Simulation summary

Within r²SCAN+rVV10, In4 Se7 Sr1 (Pmn2$_1$) is found to have an average atomic basin volume of strontium from Bader analysis of 24.3 Å³, an average atomic basin volume of indium from Bader analysis of 20.3 Å³ and an average atomic basin volume of selenium from Bader analysis of 36.7 Å³. Within r²SCAN+rVV10, S12 Ta7 (C2/m) is found to have an average atomic basin volume of tantalum from Bader analysis of 13.0 Å³ and an average atomic basin volume of sulfur from Bader analysis of 21.8 Å³. Au1 Ga1 Y1 (P$\bar{6}$m2) was studied in r2SCAN meta-GGA, where its average atomic basin volume of yttrium from Bader analysis equals 15.4 Å³, its average atomic basin volume of gold from Bader analysis equals 27.4 Å³ and its average atomic basin volume of gallium from Bader analysis equals 19.4 Å³. Within r2SCAN meta-GGA, ZnGa3 (Pm-3m) is found to have an average atomic basin volume of zinc from Bader analysis of 15.3 Å³ and an average atomic basin volume of gallium from Bader analysis of 17.4 Å³.